crystal & case & method & remark & passivation reaction energy (negative if exothermic) exchanging atoms with black P and Si (Fermi level at mid-gap of Al0.25Ga0.75N) [eV] \\
\hline
Si DB (3 N back-bonds) with P on the Si site, Si3N4 on polar Al0.25Ga0.75N, near-interface & Si3N4/Al0.25Ga0.75N interface #2 (N-polar, (000-1)), 5.1 Å on the amorphous Si3N4 side & r²SCAN & one site in one model; not checked against measurements & -0.05 \\